First-principles data

[r2SCAN on HSE06 geometries] bixbyite In2O3 (Ia-3), Ti on In's site next to interstitial O, charge +2, spin 1/2, on the In site with 6 O at a mean 2.19 Å, about C1 symmetry, nucleus: In with 6 O at 2.09 to 2.27 Å, 2.27 Å from the atom with the most spin: NQCC of ¹¹⁵In = 238 MHz, site spin magnetisation (Voronoi-cell integration) = -0.003 electrons